Computed values

Within r2SCAN+rVV10, ScHfPt6 (space group P4/mmm) is found to have a density of states within about 0.4 eV of the Fermi level of 0.439 states/eV per atom.